TaNbAg [P4/nmm] | DFT-HSE06 | DOS within ~0.2 eV of E<sub>F</sub> 0.463 states/eV per atom
trigonal Re2SSeTe2 [P3m1] | r2SCAN+D3(BJ) | mass density 9.171 g/cm³ | ⟨d<sub>NN</sub>⟩ 2.564 Å | a-axis lattice constant 3.451 Å | unit cell dimension c 12.96 Å | average Re-site bond length (6 nearest neighbors) 2.574 Å
IrC (iridium carbide) [P6<sub>3</sub>/mmc] | DFT-HSE06 | DOS within ~0.2 eV of E<sub>F</sub> 0.449 states/eV per atom | average v<sub>F</sub> 4.555 10⁵ m/s
K<sub>4</sub>SiGeSb<sub>4</sub> [I222] | DFT-HSE06 | calculated bandgap energy 1.0 eV
Cd<sub>3</sub>Mn<sub>3</sub>S<sub>2</sub>Se<sub>4</sub> [P-3m1] | DFT (LDA) (remark: not the ground state) | calculated bandgap energy 0.0 eV
BaRaCaWO<sub>6</sub> [F-43m] | PET-MAD-S 1.6 (machine-learned potential) | VRH shear modulus G 53.72 GPa | Young's modulus E in the Hill approximation 137.9 GPa | single-crystal elastic constant C11 209.8 GPa | single-crystal elastic constant C12 54.37 GPa | single-crystal elastic constant C44 41.80 GPa | VRH Poisson's ratio 0.283
ordered BeTe<sub>0.5</sub>Se<sub>0.5</sub> [Cmmm] | WC | calculated bandgap energy 2.3 eV
intermetallic TiNiIrSn [I-4m2], same cell size and shape as TiIrRhSn | DFT-r2SCAN (remark: doubtful: differences from other cells or methods may come from unequal k-meshes, smearings or other settings; without LO-TO splitting) | top zone-centre optical mode 251 1/cm
Mo<sub>4</sub>SnPN<sub>2</sub> [P-6m2] | DFT-PBEsol | ΔE<sub>f</sub> -0.3 eV atom⁻¹
Mg<sub>2</sub>CdZn<sub>2</sub>S<sub>5</sub> (magnesium cadmium zinc sulfide) [R3m] | DFT-PBEsol | wavenumber of the lowest-lying optical phonon at the Brillouin zone centre (negative if imaginary) 31.84 1/cm | orientationally averaged electronic relative permittivity ε<sub>r</sub>,∞ 5.289 | lattice thermal conductivity (κ<sub>xx</sub> + κ<sub>yy</sub> + κ<sub>zz</sub>)/3 at 300 K 7.909 W/m-K | 300 K lattice thermal conductivity (LTC) transverse to the c axis 9.812 W/m-K | average κ<sub>L</sub> at 300 K (isotopically pure) 8.166 W/m-K | static refractive index n(0) averaged over directions 2.300
CaLaPd2As2 [P-3m1] | DFT-HSE06 | calculated bandgap energy 0.0 eV
LiReO4 [I-4] | MACE-MPA-0 (machine-learned potential) (remark: doubtful) | VRH shear modulus G 5.27 GPa | Young's modulus E in the Hill approximation 14.74 GPa | VRH Poisson's ratio 0.400 | polycrystalline longitudinal sound velocity 3.430 km s⁻¹ | polycrystalline transverse sound velocity 1.402 km s⁻¹ | θ<sub>D</sub>^el 158.3 K